Computed values

Compound & Case & Theory & Remark & Binding energy to the surface (negative if bound) [eV] & Change in adsorption energy relative to the clean surface (positive = weaker binding) [eV] \\
\hline
CH3 on Rh(211) in the presence of 7.5 nm⁻² of preadsorbed CH3 & A = 1.07 nm² & RPBE//rev-vdW-DF2 & the same calculation in rev-vdW-DF2 missed its lab check on clean surfaces & -0.40 & 1.49 \\